First-principles data

Compound, Symmetry, Functional, Remark, Magnetic moment per atom [μ_B/atom]
ZnFeAuSe3, "Pmn2_1, orthorhombic", r2SCAN+rVV10, the magnetic order is undecided, 0.00
Ir4As3, Pnma, r2SCAN meta-GGA, -, 0.00
Y2Mg2RuIr4Zn3, "Pm, monoclinic", r2SCAN meta-GGA, the magnetic order is undecided, 0.00
MgBeSe2, "Pna2_1, orthorhombic", r2SCAN+rVV10, -, 0.00